{"compound": "Si(100)-p(2×2) + 10.2 I/nm², adsorbed on the bare buckled-dimer surface", "system": "removal of one surface atom as SiI2(g), 1.18 nm² slab cell", "method": "r²SCAN+rVV10", "remark": "not checked against measurements; a rebuilt layer, which a real surface needn't reach; an upper bound", "removal energy at the easiest site found, with any ligands taken from the surface [eV]": 1.24}
{"compound": "Ge(111) terminated with 1 ML Cl (one per top Ge atom) and carrying an extra 3.2 Cl/nm²", "system": "removal of one surface atom as GeCl3(g), 1.25 nm² slab cell", "method": "r²SCAN+rVV10", "remark": "not checked against measurements; a rebuilt layer, which a real surface needn't reach; an upper bound", "removal energy at the easiest site found, with any ligands taken from the surface [eV]": 2.42}
{"compound": "N-adsorbed Nb(110) (θ = 6.5 N/nm², initially adsorbate-free surface)", "system": "removal of one surface atom as Nb(g), 0.92 nm² slab cell", "method": "r²SCAN+rVV10", "remark": "not checked against measurements; a rebuilt layer, which a real surface needn't reach; an upper bound", "removal energy at the easiest site found, with any ligands taken from the surface [eV]": 8.43}
{"compound": "7.5 S/nm² adsorbed on the initially bare 4H-SiC (11-20) surface", "system": "removal of one surface atom as Si(g), 1.07 nm² slab cell", "method": "HSE06//r²SCAN+rVV10", "remark": "not checked against measurements; an upper bound", "removal energy at the easiest site found, with any ligands taken from the surface [eV]": 7.89}